{"formula": "CuC12N4H8Br2", "sg": "P-1", "xc": "r2SCAN+rVV10 shifted to the HSE06 gap", "threshold energy for direct absorption of 1 per micrometer [eV]": 3.48, "calculated E_onset − Eg [eV]": 0.50, "threshold energy for direct absorption of 10 per micrometer [eV]": 4.30, "589 nm absorption coefficient due to k-conserving transitions [per μm]": 0.00, "theoretical maximum power conversion efficiency of a 0.5 μm thick solar cell from direct absorption [%]": 1.2}
{"formula": "trigonal BaAs2O6", "sg": "P-31m", "xc": "r2SCAN", "magnitude of CQ(As) [MHz]": 5.85, "highest-frequency As NQR line [MHz]": 2.92, "electric field gradient Vzz at O [×10²¹ V/m²]": -10.8, "(Vxx − Vyy)/Vzz at the O site": 1, "magnitude of CQ(O) [MHz]": 6.66, "highest-frequency O NQR line [MHz]": 1.76}
{"formula": "tetragonal VCo2Rh intermetallic", "sg": "P4/mmm", "xc": "r2SCAN", "elastic stiffness constant C11 [GPa]": 307, "elastic stiffness constant C12 [GPa]": 193, "elastic stiffness constant C13 [GPa]": 151, "elastic stiffness constant C33 [GPa]": 274, "elastic stiffness constant C44 [GPa]": 176, "elastic stiffness constant C66 [GPa]": 158}
{"formula": "triclinic C17H12BrF5N2", "sg": "P1", "xc": "r2SCAN+rVV10", "electron effective mass at 11° from [01−1] [m_e]": 3.9, "electron effective mass at 24° from [1−10] [m_e]": 9.0, "electron effective mass at 18° from [111] [m_e]": 19}
{"formula": "orthorhombic iridium platinum germanide IrPtGe2", "sg": "Pmc2_1", "xc": "r2SCAN", "Im ε_inter at ħω = 0.5 eV": 7.8, "Im ε_inter at ħω = 0.75 eV": 11, "Im ε_inter at ħω = 1 eV": 14, "Im ε_inter at ħω = 1.25 eV": 16, "Im ε_inter at ħω = 1.5 eV": 19, "Im ε_inter at ħω = 2 eV": 18}
{"formula": "trigonal AlSrIO6", "sg": "P-31c", "xc": "r2SCAN", "heat of formation [eV/atom]": -2.0}
{"formula": "tetragonal Y2MgAu4In intermetallic", "sg": "P4/mmm", "xc": "r2SCAN", "unscreened Drude ħω_p [eV]": 5.88, "smallest eigenvalue of the unscreened plasma frequency tensor [eV]": 5.78, "first (lowest) plasmon energy [eV]": 11.75, "negative of the ratio of the real to the imaginary part of the permittivity at 633 nm": 1.2, "solar absorptivity of the opaque material [%]": 29, "fraction of daylight transmitted by a 10-nm-thick film [%]": 42}
{"formula": "HfRhPdPt", "sg": "Pmmm", "xc": "r2SCAN", "σ_abs/V for a small spherical nanoparticle in water at λ = 400–700 nm [μm²/μm³]": 7.3, "σ_abs/V for a small spherical nanoparticle in water at λ = 700–1350 nm [μm²/μm³]": 4.8}